compound; symmetry; system; theory; remark; result
BaLa2O2; I4/mmm, #139; +3% (110) biaxial strain, out-of-plane dimension fixed; GGA-PBEsol; -; "electronic density of states near the Fermi level (within about 0.2 eV) 1.064 states/eV per atom; elastic strain energy 10.34 meV/atom; avg. in-plane stress (+ = tension) 1.714 GPa"
CeNiSi; P63/mmc, #194; -; vdW-DF2; -; V/N 20.3 Å³ per atom
CdSc2SnO6; R3, #146; -; MS-B86bl; -; average electron effective mass 0.41 m0
NaYIn2Br6; R3, #146; -; GGA-PBEsol; doubtful; hole conductivity effective mass (directional harmonic mean) 5.281 m0
TaPt2S4Te2; C2/m; +4.5% biaxial strain in the (001) plane; BEEF-vdW; -; electronic density of states near the Fermi level (within about 0.2 eV) 0.543 states/eV per atom
Al3B2As5; I-4m2, #119; -; GGA-PBEsol; -; V/N 18.9 Å³ per atom
C12H4F4Cl2O2; P-1; -; r²SCAN+D3(BJ); doubtful; average electron effective mass 2.56 m0
La2Fe2CoPtB4; C222; -; PET-MAD-S 1.6 (machine-learned potential); -; V/N 14.1 Å³ per atom
La2Y3LuO9; P3m1, #156; +1.6% (10-10) biaxial strain, out-of-plane dimension fixed; HSE; -; theoretical Eg 5.57 eV
Ni2AlB2; Cmmm; -; LDA; -; electronic density of states near the Fermi level (within about 0.2 eV) 0.238 states/eV per atom
CsBe4As3; P4/mmm, #123; -; GGA-PBEsol; -; "C13 24.03 GPa; C33 76.77 GPa; C44 34.89 GPa; ν_VRH 0.203; isotropic aggregate VP 4.693 km/s; transverse sound velocity vt of the polycrystalline aggregate 2.865 km/s"
Ga5Al3TeSe7; P3m1, #156; biaxially strained by -1.5% in the (0001) plane; LC-ωPBE; -; theoretical Eg (direct) 5.947 eV
SrRh2SiGe; Fmm2, #42; Fmm2-ordered; GGA-PBEsol; -; V/N 18.0 Å³ per atom
CaCdAs; C2/m, #12; using the CaZnAs cell parameters; r²SCAN; -; bulk modulus B 82 GPa
TaW5Re; Fmm2; -; MACE-MPA-0 (machine-learned potential); -; "G_VRH 128.6 GPa; Young's modulus (Voigt–Reuss–Hill average) 343.2 GPa; ν_VRH 0.335; isotropic aggregate VP 5.240 km/s; transverse sound velocity vt of the polycrystalline aggregate 2.612 km/s; Debye temperature ΘD from the average sound velocity 344.9 K"
Cd5ZnSTe5; Pmm2, #25; -; HSE; -; "cell parameter a 4.511 angstrom; b 4.511 angstrom; lattice parameter c 19.12 angstrom; density 5.536 g/cc; mean nearest-neighbour (NN) spacing 2.735 angstrom"